First-principles data

When Ga₂CaSiPN₃ (Cm) is calculated with PBEsol, the theoretical bandgap is 1.09 eV.

When Sr₃SeTe₂ (P-3m1) (at the lattice parameters of Ba₃SeTe₂) is calculated with HSE06, the theoretical bandgap is 2.77 eV.

When YAgSe2 (Pmm2) is calculated with PBE0 (remark: doubtful: the step to a band edge, which was taken from another method's bands, may not hold here), the theoretical bandgap is 1.32 eV.

We ran HSE06 on PtCuAl2 (Cm) and found that its theoretical bandgap is 0.00 eV.

We ran PBE0 on Ga3AlSbAs3 (Pm) and found that its theoretical bandgap is 1.56 eV.

We ran RS-DDH on chalcopyrite silver aluminum telluride and found that its theoretical bandgap is 1.91 eV. Experiment gives it a band gap of 2.27 eV (chalcopyrite, 300 K).

We ran PBEsol on BAlNAs (R3m) and found that its theoretical bandgap is 0.00 eV.

We ran HSE06+D3(BJ) on Hg₃Sb₂I₂ (P-1) and found that its theoretical bandgap is 0.00 eV.

We ran LDA on hafnium disulfide (R-3m) (under an applied pressure of 1 GPa) and found that its theoretical bandgap is 0.37 eV. In the lab, HfS2 (P-3m1) at ambient pressure shows a band gap of 1.9 eV.

When BaNiIn (P63/mmc) is calculated with PBEsol+DMFT, the theoretical bandgap is 0.00 eV.

We ran HSE06 on Na3Ag3Sb2 (R-3m) (+2% uniaxial strain along [0001], other dimensions held) and found that its theoretical bandgap is 0.82 eV.

When AgRbSe (P4/nmm) is calculated with CAM-B3LYP, the theoretical bandgap is 3.97 eV.